First-principles data

## AuI (space group Cmcm), substitutional S impurity at the I site (S(I)), sublattice concentration 1/16
HSE06+D3(BJ) results
calculated largest energy gap near the Fermi level: 2.108 eV
calculated energy gap between occupied and unoccupied states: 0.000 eV

## Sc8Ge3BiTe4 (space group R-3m), neutral Sc vacancy defect (Vac(Sc)) (next to 1 Bi, 2 Ge and 3 Te), 32-atom supercell, elemental reference states
DFT (PBEsol) results
energy of formation: 3.1 eV

## Ca2PdCu4Ge3 (space group P-4m2), neutral Ca vacancy defect (Vac(Ca)), 30-atom supercell, elemental reference states
HSE06 hybrid DFT results
remark: doubtful: it includes the strain energy of another functional's geometry
energy of formation: 3.6 eV

## TiHf2NbO8 (space group Cmmm)
MS-PBEl results
remark: doubtful: it includes the strain energy of another functional's geometry
E_form: -3.1 eV per atom

## Si5C3 (space group P3m1), (11-20) slab, slab thickness = 6.3 Å
MS-PBEl results
ionization potential (IP): 4.6 eV

## BaSrCdAs2 (space group Cmc21)
HSE06 hybrid DFT results
E_form: -1.1 eV per atom

## ilmenite-type CaSnO3, substitutional Au impurity at the Sn site (Au(Sn)), 12.5% Au substitution
HSE06 hybrid DFT results
lattice constant a: 5.501 angstrom
unit cell dimension c: 15.32 angstrom
average bond length at the dopant site (6 nearest neighbors): 2.106 angstrom
change in cell volume per atom: 0.158 %

## Ti2IrNiCu2Al2 (space group P-4m2), neutral Ni on the Cu site (Ni(Cu)) (site 2 of 2), supercell of 32 atoms
HSEsol results
N(E) within ~0.4 eV of E_F: 0.433 states/eV per atom

## Mg4PtSn (space group R-3m)
PET-MAD-S 1.6 (machine-learned potential) results
arithmetic mean of the Voigt and Reuss shear moduli: 24.30 GPa
Hill-averaged Young's modulus: 63.59 GPa
elastic constant C11: 91.93 GPa
elastic constant C12: 36.32 GPa
elastic constant C13: 37.21 GPa
elastic constant C33: 92.74 GPa

## K3Au3As2 (space group R-3m), Mg substituting for Au, 1 in 12
HSE06 hybrid DFT results
remark: doubtful: it includes the strain energy of another functional's geometry
ΔE_sub: 0.4 eV

## La3In2, (010) film, thickness ≈ 7 Å, Al substituted for the outermost In
DFT (PBEsol) results
N(E) within ~0.2 eV of E_F: 1.225 states/eV per atom

## BaSrPdAl (space group R3m), (11-20) slab, slab thickness = 4.4 Å
PET-OMat-S (machine-learned potential) results
surface energy γ: 0.5 J/m2

## SrMgH4 (space group Cmc21), substitutional Ba impurity at the Sr site (Ba(Sr)), sublattice concentration 1/8
TASK results
calculated largest energy gap near the Fermi level: 4.251 eV
calculated energy gap between occupied and unoccupied states: 4.251 eV

## FeIr2Pt, (100) film, film thickness ~8 Å
r2SCAN meta-GGA results
work function: 5.2 eV

## tetragonal SrHfO3, substitutional Co impurity at the Hf site (Co(Hf)), sublattice concentration 1/6
HSE06 hybrid DFT results
calculated energy gap between occupied and unoccupied states: 2.085 eV
total spin magnetic moment of the cell: 1 Bohr magnetons
highest spin moment of any atom: 1.028 Bohr magnetons

## RuNi6Cu (space group P4/mmm), neutral Ni on the Ru site (Ni(Ru)), 32-atom supercell, elemental reference states
DFT (PBEsol) results
energy of formation: -0.3 eV

## Ta4NbV3C8 (space group Pmm2), neutral Ta vacancy defect (Va(Ta)) (site 2 of 3), 32-atom supercell, elemental reference states
r2SCAN meta-GGA results
energy of formation: 4.4 eV

## TaS2 (space group R-3m), substitutional In impurity at the Ta site (In(Ta)), 14.3% In substitution
OFR2 results
remark: doubtful: the cells may differ in a second way, such as a distortion that only some of them made, so their differences needn't come from the stated change
N(E) within ~0.4 eV of E_F: 0.340 states/eV per atom

## WMoRu5Co (space group Amm2), substitutional Pd impurity at the Co site (Pd(Co)), sublattice concentration 1/4
HSE06 hybrid DFT results
N(E) within ~0.4 eV of E_F: 0.541 states/eV per atom

## Mn10B4GaGe (space group I422)
r2SCAN meta-GGA results
net magnetization: 1.3 μ_B/atom

## Ca2Ga3Al, (010) film, about 9 Å thick (on the ordered crystal's own axes)
r2SCAN meta-GGA results
N(E) within ~0.2 eV of E_F: 0.490 states/eV per atom

## HfPdCu (space group P4/mmm)
OFR2 results
N(E) within ~0.2 eV of E_F: 0.444 states/eV per atom

## CsKPdH2 (space group I4mm), (110) surface, 6.0 Å film
HSEsol results
ionization potential (IP): 3.3 eV

## Zr2PtGa3 (space group P63/mmc), neutral B interstitial, 36-atom cell
optB88-vdW results
N(E) within ~0.4 eV of E_F: 0.635 states/eV per atom

## CsRb2MgBr5 (space group Immm), (1 0 0) slab, slab thickness = 10.5 Å
DFT (PBEsol) results
electron affinity (EA): 1.8 eV

## LaGa4Al (space group Cmcm), (1 1 0) slab, slab thickness = 4.3 Å
HSE06 hybrid DFT results
calculated energy band gap: 0.0 eV

## Hf6MnZn5 (space group Immm), (001) surface, 20.5 Å film
DFT (PBEsol) results
work function: 4.4 eV

## MgScAlO4 (space group Imma), neutral F interstitial (F(i)), supercell of 28 atoms
DFT (PBEsol) results
total spin magnetic moment of the cell: 1 Bohr magnetons
highest spin moment of any atom: 0.413 Bohr magnetons

## arsenopyrite-type IrN2, substitutional Si impurity at the Ir site (Si(Ir)), sublattice concentration 1/12
DFT (PBEsol) results
remark: doubtful: the cell isn't fully relaxed
ΔE_sub: -1.4 eV

## PtCu4Ga (space group P-3m1), (10-10) slab, slab thickness = 14.4 Å
AM05 results
N(E) within ~0.2 eV of E_F: 0.307 states/eV per atom

## Ca2Au4Zn3Ga (space group C222), Ni substituting for Au (site 3 of 3), 1 in 12
MACE-MPA-0 (machine-learned potential) results
ΔE_sub: 0.5 eV

## MnTe (space group I-4m2)
DFT (PBEsol) results
calculated largest energy gap near the Fermi level: 1.033 eV
calculated energy gap between occupied and unoccupied states: 1.033 eV
experiment: MnTe (P63/mmc): band gap 1.3 eV (approximate)